| crystal | space group | theory | result |
|---|---|---|---|
| RbKNaP | P6_3mc | LC-ωPBE | calculated bandgap 5.16 eV |
| Zr6NiBi2 | P-62m | HSE06 hybrid DFT | volume per atom 21.9 Å³/atom |